Task: estimate the PBEsol result for RbLiZnS₂ (I-4m2).
Answer: E_form -1.15 eV atom⁻¹

Q: What does PBEsol give for In₄Ga₃P₅Bi₂ (R3m)?
A: The E_form is -0.03 eV atom⁻¹.

Q: What does PBEsol give for Li₃SbS₄ (I4/mmm) (at 3 GPa)?
A: The V/N is 16.3 Å³ per atom.

Q: What does PET-MAD-S 1.6 (machine-learned potential) give for orthorhombic Cr₂B (+3% [100] uniaxial strain)?
A: The E(ε) − E(0) is 10.58 meV atom⁻¹ and the uniaxial normal stress (compression negative) is 11.99 GPa.